Computed values

alpha-Al2O3 (R-3c, #167), Mg–H complex (Mg_Al–H_i), charge +1, spin 1/2, about C1 symmetry, nucleus: Mg with 6 O at 1.89 to 2.22 Å, part of the defect, 3.34 Å from the atom with the most spin by HSE (remark: this charge is never the stable one; the isotropic part lacks core polarization) -> A_iso(²⁵Mg) 0.05 MHz, anisotropic ²⁵Mg hyperfine coupling constant b (A∥ = a + 2b) -0.11 MHz
beta-Si3N4, C at the Si position, charge -1, spin 1/2, about C1 symmetry, nucleus: Si with 4 N at 1.72 to 1.75 Å, 2.72 Å from the atom with the most spin by DD-PBE0 on HSE06 geometries (remark: this charge is never the stable one; the isotropic part lacks core polarization) -> A_iso(²⁹Si) -48.3 MHz, ²⁹Si anisotropic hyperfine parameter b (with A∥ = a + 2b) -2.38 MHz
intermediate in the aqueous cleavage of the Si-Cl bond of SiCl(OH)2-Cl by HF2⁻, 3 further explicit waters, etchant at 1 mol/L, associative path; at this point: adduct by B3LYP-D4/C-PCM -> distance between the central Si and the leaving Cl 2.331 Å, d(Si–F) of the new bond 1.624 Å, angle between the newly formed bond and the leaving-group bond 87 deg
wet-chemical step in which aqueous HF2⁻ breaks the Si-Br bond on post-halogen-etch silicon (modeled as the cluster SiH2(SiH3)-Br), 3 further explicit waters, etchant at 1 mol/L, associative path by ωB97M-V/C-PCM//B3LYP-D4 (remark: this method missed its lab check; rough, as its top isn't a saddle) -> overall free-energy barrier ΔG‡ (25 °C, largest climb from the reactants or any earlier minimum) 35.8 kJ/mol, log10(k_Eyring/s⁻¹) per bond at 25 °C with 1 mol/L etchant 6.5
a rearranged form of bare monoclinic HfO2(001), after replacing 2.8 O per nm² by S, 1.05 nm² cell by r2SCAN+rVV10 (remark: from a provisional projection) -> mean ICOHP of the intact Hf–O back bonds before modification, for surface Hf bonded to 1 S of the added atoms -4.99 eV, ICOHP_avg,after of retained Hf–O back bonds for surface Hf coordinated by 1 added S -5.00 eV
hawleyite (CdS), W in an interstitial position by r2SCAN with HSE06 band edges (remark: a lower state may be missing; an unsure finite-size correction; such peaks were too low in GaN) -> luminescence band maximum for radiative capture of an electron by the defect with charge +4 0.81 eV
Al2Ca (Fd-3m, #227), 0.2 at.% excess Al by r2SCAN + transition-state theory with r2SCAN vibrations (remark: this method missed its lab check on diffusion in compounds; a lower path may exist) -> diffusion activation energy Q at 300 °C for net transport of entire formula units (not tracer diffusion) 1.66 eV, log10 of the mass-transport (not tracer) diffusion coefficient of whole formula units in cm²/s at 100 °C -29.1, log10 of the mass-transport (not tracer) diffusion coefficient of whole formula units in cm²/s at 300 °C -21.5, log10 of the mass-transport (not tracer) diffusion coefficient of whole formula units in cm²/s at 400 °C -19.0, D_0(formula unit), net transport, not tracer 1e-07 cm²/s, activation volume describing the pressure dependence of the net-transport, non-tracer diffusivity of entire formula units 1.25 atomic volumes
single gas-phase pair of neutral Se and Ta atoms, lowest electronic state found, head-on collision, by centre-of-mass energy by scalar-relativistic Hartree-Fock (remark: not checked against measurements) -> classical turning point at 1000 eV 0.672 Å, classical turning point at 3000 eV 0.4967 Å
alpha-quartz SiO2 (P3_221, #154), As–H complex (As_Si–H_i), net spin 1 μB at charge -1 and 0 μB at charge -2, in a metastable form at charge -2 by r²SCAN (remark: it has rearranged away from the named sites; one charge is never the lowest (negative U); the pair isn't bound at some charges; one vibration describes it poorly; one charge would lose its carrier to a band; such barriers missed their lab check, and real ones can be far lower) -> classical electron capture barrier at charge -1 from the configuration coordinate diagram 0.46 eV, Marcus-theory energy barrier to electron capture, initial charge -1 0.39 eV
gaseous C2F5Cl, name: chloropentafluoroethane by binary-encounter-Bethe (BEB) theory on Hartree-Fock orbitals with an ωB97M-V threshold (remark: not checked against measurements) -> electron-impact ionization rate constant (Maxwellian EEDF, T_e = 2 eV) 4.3e-17 m³/s, electron-impact ionization rate constant (Maxwellian EEDF, T_e = 3 eV) 5.5e-16 m³/s, electron-impact ionization rate constant (Maxwellian EEDF, T_e = 5 eV) 5.3e-15 m³/s, electron-impact ionization rate constant (Maxwellian EEDF, T_e = 10 eV) 4e-14 m³/s
gas-phase electron-impact dissociative ionization GeCl2(NH3) + e⁻ → NH3⁺ + GeCl2 + 2e⁻ by CCSD(T)//ωB97X-D3(BJ) (remark: not checked against measurements) -> 0 K thermochemical threshold energy 10.97 eV
clean Rh(111) surface, surface Rh atom (bonded to 9 Rh, and to O of the adsorbate; level with the adsorbate-free surface's top heavy atom; one of 2 alike) beside intact adsorbed CF3COOH, coverage 1.01 per nm² by r2SCAN on r2SCAN+rVV10 geometries -> Rh Bader charge (ground state) 0.12 e, q_Bader(Rh) with the core hole (hole charge included) -0.01 e, initial-state Rh 3d5/2 CLS range over like atoms (max − min) 0.10 eV
SiH2Cl2 adsorbed on Si-terminated C54-TiSi2(111) precovered with 8.8 Br per nm², 1.36 nm² cell by rev-vdW-DF2 (remark: the surface itself rearranges; the layer rearranges into a lower form than its reference; the search may have missed a lower arrangement of the layer; may include a further rebuilding of the surface; the layer is metastable) -> longest chlorine-silicon bond length in the adsorbate 2.06 Å, r(Si–H) within the adsorbate 1.48 Å
bare Ru(0001) surface, ordered monolayer of the thiol C12H10S (R-SH → RS* + ½ H2, R = biphenyl-4-yl), 4.54 molecules per nm², 2 per cell by optB88-vdW on rev-vdW-DF2 geometries (remark: not checked against measurements) -> SAM formation energy per molecule vs the unfunctionalized surface and gas-phase precursor (negative if exothermic) -2.83 eV
interstitial O in the subsurface of Si-terminated CoSi2(111), the most weakly bound atom of an adsorbed layer of 4.0 O atoms/nm² (2 per cell), with the others left on the surface, most stable site up to 2.58 Å deep by rev-vdW-DF2 (remark: this method missed its lab check on pure metals; the thin clean slab is slightly more stable with its upper planes slid) -> ΔE relative to on-surface O 1.45 eV
Al2O3/cation-terminated In0.5Ga0.5As(001), O atom (bonded to 3 Al at 1.77 to 1.80 Å; 5.1 Å into the amorphous Al2O3 from the interface) in a stack by PBEsol ΔSCF on HSE06 geometries (remark: atoms' shifts narrowly missed their lab check; one small model of the interface; the alloy is an ordered stand-in) -> ΔBE(O 1s) vs. the amorphous Al2O3 interior mean 0.35 eV, O 1s binding energy shift without final-state screening, measured from the average line inside the amorphous Al2O3 0.31 eV, total minus initial-state O 1s core-level shift (both relative to the mean line inside the amorphous Al2O3) 0.04 eV
α-PbO2-phase TiO2 with 1 Al on the Ti sublattice and 1 Cl on the O sublattice per 8-f.u. supercell, lowest arrangement found, stress-free by HSE06 on r2SCAN+rVV10 geometries (remark: the same calculation in r2SCAN+rVV10 missed its lab check; these methods wrongly put other TiO2 phases below rutile; the α-PbO2-type cell's phonons weren't tested) -> relative phase energy E − E(rutile) 17.9 meV per formula unit
amorphous InGaZnO4 (cooled at 270 K/ps), O atom (bonded to 3 In and 1 Ga; 3.53 Å from the defect) at interstitial H (charge +1; as a hydroxyl; nearest metals Ga at 2.6 Å, Zn at 2.7 Å, In at 2.7 Å, In at 3.0 Å and In at 3.0 Å) by r²SCAN (remark: not checked against measurements; a learned potential made the glass; includes a lasting rearrangement of the glass; without the cell's charged background, about 0.2 eV higher per unit of positive charge; with the core hole its sign may differ) -> O 1s binding energy shift in the initial-state approximation, relative to the O mean in the pristine film 0.01 eV, initial-state O 1s core-level binding energy shift relative to the same atom in the defect-free structure -0.06 eV
Ba3Pt4Al4 (Cmcm), r2SCAN structure, axes b < a < c by GGA-PBEsol -> ballistic conductance per unit area across the (001) plane 0.295 ×10¹⁵ S/m², ballistic conductance per unit area across the (100) plane 0.276 ×10¹⁵ S/m², ballistic conductance per unit area across the (010) plane 0.218 ×10¹⁵ S/m², ballistic conductance per unit area across the (110) plane 0.250 ×10¹⁵ S/m², ballistic conductance per unit area across the (101) plane 0.290 ×10¹⁵ S/m², ballistic conductance per unit area across the (011) plane 0.258 ×10¹⁵ S/m²
dissociative electron capture by gaseous TaF2(NH2) to give TaF(NH2)⁻ and atomic fluorine by ωB97M-V//ωB97X-D3(BJ) (remark: not checked against measurements; a ground state's spin is unsure) -> 0 K thermochemical threshold energy 5.82 eV
dissociative attachment process e + ZnCl2(AsH3) → Cl⁻ + ZnCl(AsH3) in the gas phase by CCSD(T)//ωB97X-D3(BJ) (remark: not checked against measurements) -> 0 K thermochemical threshold energy 1.04 eV
rock-salt TiN, W at the Ti position by GGA-PBEsol (remark: not checked against measurements) -> relaxation volume 1.2 Å^3, formation energy sensitivity to equibiaxial tensile strain in the (001) plane, ∂E_form/∂ε -36 meV/%, strain derivative of the defect formation energy under uniaxial tension along [100] -15 meV/%
neutral complex [Cd(HO2)2(H2O)5] in water, capped trigonal prismatic, singlet, ligand bound by 2 O, protonated at O ×2; ligand, in any protonation state: peroxide by ωB97M-V/SMD//B3LYP-D4 with 12 explicit outer waters -> total intrinsic atomic orbital (IAO) charge on the outer waters -0.05 e
short-circuited Mo(110)/Pca2_1-Hf0.5Zr0.5O2(001)/Mo(110) heterostructure, 8 cation planes thick, ordered alloy, bcc Mo strained to fit the film, abrupt single-domain model, polarization counted from cubic fluorite, with Al in place of all the outermost cations and 1/2 O removed for each outermost cation at its top interface, polarized toward the top interface by r2SCAN+rVV10 (remark: not checked against measurements) -> Δ(E_CBM − E_F) at the top interface relative to the stoichiometric termination -0.46 eV